crystal	symmetry	case	functional	remark	formation energy [eV]
Mo2STe3	P3m1	neutral interstitial O atom (O_i), 24-atom cell, from the pure elements	rev-vdW-DF2	-	0.38
sodium titanium oxide Na4TiO4	P-1	neutral interstitial H atom (H_i), 36-atom cell, from the pure elements	MACE-MPA-0+D3(BJ) (machine-learned potential)	-	0.57
lithium manganese fluoride Li2MnF5	C2/c	neutral F monovacancy (V_F) (next to 2 Li and 1 Mn), 32-atom cell, from the pure elements	HSE06 hybrid DFT	-	3.55
calcium palladium indium antimonide Ca2Pd4InSb3	P-4m2	neutral In-on-Sb antisite defect (In_Sb) (4-fold site), 30-atom cell, from the pure elements	r2SCAN meta-GGA	-	-0.05
Hf4NbC2N3	I4mm	neutral C monovacancy (V_C) (next to 2 Hf and 4 Nb), 50-atom cell, from the pure elements	MS-B86bl	doubtful: it includes the strain energy of another functional's geometry	0.66
Hf2V3Rh intermetallic	R-3m	neutral Rh-on-Hf antisite defect (Rh_Hf), 24-atom cell, from the pure elements	DFT-LDA	doubtful: it includes the strain energy of another functional's geometry	1.19
tungsten molybdenum vanadium sulfide WMo2VS8	P-6m2	neutral interstitial O atom (O_i), 36-atom cell, from the pure elements	r2SCAN+D3(BJ)	-	1.03
rhodium cobalt antimonide RhCo3Sb12	R-3	neutral Sb-on-Co antisite defect (Sb_Co), 32-atom cell, from the pure elements	HSE06 hybrid DFT	doubtful: it includes the strain energy of another functional's geometry	3.57
TiAl6 intermetallic	C2/m	neutral Ti monovacancy (V_Ti), 56-atom cell, Ti-rich	HSE06 hybrid DFT	doubtful: it includes the strain energy of another functional's geometry	1.87
scandium indium aluminum nitride Sc4InAl2N7	Cm	neutral Sc monovacancy (V_Sc) (site 4 of 4), 42-atom cell, from the pure elements	r2SCAN meta-GGA	-	9.31
NbW3Se4Te4	P3m1	neutral Te vacancy (site 3 of 4), 36-atom cell, from the pure elements	HSE06 hybrid DFT	doubtful: it includes the strain energy of another functional's geometry	1.57
Mg4Au3Ga	P4/mmm	neutral Mg vacancy (8-fold site), 32-atom cell, from the pure elements	r2SCAN meta-GGA	doubtful	1.62
SnGe2C	P-6m2	neutral Ge vacancy (next to 1 C), 32-atom cell, from the pure elements	DFT-LDA	doubtful: it includes the strain energy of another functional's geometry	2.00
chromium boride CrB2	P63/mmc	neutral B monovacancy (V_B) (site 2 of 3), 48-atom cell, B-rich	r2SCAN meta-GGA	-	1.42
TiTaAl4 intermetallic	I-4m2	neutral interstitial N atom (N_i), 24-atom cell, from the pure elements	r2SCAN meta-GGA	-	-0.75
YSc5S6	C2/m	neutral N interstitial, 36-atom cell, from the pure elements	DFT (PBEsol)	-	0.36